We ran HSE06+D3(BJ) on a neutral vacancy on the O sublattice (next to 4 Mg and 2 Zn) in MgZnO2 (space group P4/mmm) (supercell size: 32 atoms) and found that its calculated widest gap near the Fermi level is 2.708 eV and its calculated gap between filled and empty levels is 2.708 eV. In the lab, Mg0.5Zn0.5O (alloy) shows a band gap of 4.5 eV (film).